First-principles data

compound & symmetry & case & functional & remark & E_vac − E_CBM [eV] & experimental value \\
\hline
potassium nitrite (KNO2) & P2_1/c & (001)-oriented surface, 13.4 Å thick film & GGA-PBEsol & - & 2.70 & - \\
YTlGeBr6 & - & (11-20) film, about 14 Å thick (on the ordered crystal's own axes) & GGA-PBEsol & - & 3.22 & - \\
AgInSTe & Cc & (010)-oriented surface, 4.3 Å thick film & HSE & - & 3.54 & - \\
Ag2HgGeSSe3 & Cm & (010)-oriented surface, 16.6 Å thick film & HSE & - & 5.02 & - \\
Cs2KI3 & P-3m1 & (11-20)-oriented surface, 5.2 Å thick film & HSE & - & 1.41 & - \\
KBiO2 & C2/c & (100)-oriented surface, 12.8 Å thick film & HSE & - & 2.73 & - \\
Na2HOBr & P21/m & (010) surface, 7.4 Å film & HSE & - & 1.75 & - \\
zirconium dibromide (ZrBr2) & R-3 & (10-11)-oriented surface, 14.5 Å thick film & HSE & - & 4.26 & - \\
Rb2NiH4 & I4/mmm & (100)-oriented surface, 5.9 Å thick film & GGA-PBEsol & - & 1.50 & - \\
Ga2SSeTe & Cc & (010)-oriented surface, 13.7 Å thick film & sX-LDA & - & 4.64 & - \\
Ag3AsSe4 & Pmn21 & (100) surface, 15.9 Å film & optB86b-vdW & - & 4.68 & - \\
lead hafnate (PbHfO3) & P2_1/m & (010)-oriented surface, 5.1 Å thick film & HSE & - & 1.87 & - \\
Li3YAs2 & - & (10-10)-oriented film, ca. 11 Å thick, in the ordered crystal's own setting, outermost Li sites occupied by Na & HSEsol & - & 2.67 & - \\
neodymium dioxide (NdO2) & C2/m & (010)-oriented surface, 8.0 Å thick film & GGA-PBEsol & - & 2.64 & - \\
CoTeBr & C2/m & sheet, 1 layer & optPBE-vdW & - & 4.56 & - \\
Cs3ClBr2 & P-3m1 & (10-10)-oriented surface, 8.7 Å thick film & vdW-DF3-opt2 & - & 2.25 & - \\
MgTiIrAl & F-43m & (110)-oriented surface, 4.4 Å thick film & r2SCAN+SOC & - & 4.08 & - \\
CuPS & Pnma & (010)-oriented surface, 3.5 Å thick film & r2SCAN+rVV10 & - & 4.02 & - \\
SiGe & Cm & (010) surface, 5.9 Å film, hydrogen-capped & r²SCAN & - & 3.18 & - \\
tin telluride (SnTe) & Pnma & nanosheet, thickness of 3 layers & r2SCAN+rVV10 & - & 3.67 & SnTe (Fm-3m): electron affinity 4.2 eV (8e+20 carriers per cm³, from Al-Al2O3-SnTe junction, tunnelling) \\
Zn6S5Se & C2 & (100)-oriented surface, 17.2 Å thick film & TM & - & 3.74 & - \\
SbAsTe3 & Pnma & sheet, 2 layers & HSE06+D3 & - & 4.00 & - \\
ordered SnS1.2Se0.8 & - & substitutional N on the S site (site 2 of 3) in a sheet, 1 in every 12 substituted & r²SCAN & doubtful & 5.56 & - \\
CoVO4 & Cmcm & (110) surface, 13.5 Å film & GGA-PBEsol & doubtful & 4.39 & - \\